4H-SiC, F_i-O_i associate, 4H polytype, charge 0, spin 1/2, about Cs symmetry, nucleus: C with 4 Si at 1.89 to 1.91 Å, 2.79 Å from the atom with the most spin by HSE06 (remark: this charge is never the stable one) → ¹³C hyperfine tensor eigenvalue with the smallest absolute value 54.3 MHz, intermediate-magnitude principal value of the ¹³C hyperfine tensor 54.5 MHz, A(¹³C) principal value (largest in magnitude) 79.8 MHz, core-polarization correction to the ¹³C Fermi-contact hyperfine coupling -8.10 MHz